Calculated properties

crystal	symmetry	case	method	result
hexagonal BeCd2STe2	P63mc, No. 186	-	PET-OMat-S+D3(BJ) (machine-learned potential)	bulk modulus 50 GPa
tetragonal IrPt4	I4/m, No. 87	+1% uniaxial strain along [110]	MACE-MPA-0 (machine-learned potential)	lowest zone-center optical phonon frequency (negative if imaginary) 84.60 cm^-1
monoclinic Ca2Li3Ga	Cm, No. 8	on the lattice of Ca2Au3Ga	GGA-PBEsol	bulk resistivity at room temperature 92.0 uOhm cm
tetragonal Hf3SnO8	I-42m, No. 121	+2.4% biaxial strain in the (001) plane	mBEEF	atomic volume 11.5 Å³ per atom
tetragonal Zr8Co3Ni	P422, No. 89	-	r²SCAN	atomic volume 18.3 Å³ per atom
shcherbinaite (V2O5)	-	+3% biaxial strain in the (100) plane, other dimensions held	GGA-PBEsol	strain-induced change in total energy 9.592 meV per atom; average in-plane normal stress (+ tensile, − compressive) 3.728 GPa
InAl3P2Sb2	C2	-	PBEsol+D3(BJ)	calculated E_gap 1.11 eV
hexagonal Ni2GaZn	P63/mmc, No. 194	-	GGA-PBEsol	lowest zone-center optical phonon frequency (negative if imaginary) 80.84 cm^-1; ρ_ab (phonon-limited, 300 K) 8.697 uOhm cm; phonon-induced electrical resistivity in the c direction at 300 K 14.84 uOhm cm; dimensionless electron–phonon coupling λ_el-ph 0.323; mean free path of electrons at 300 K 8.763 nm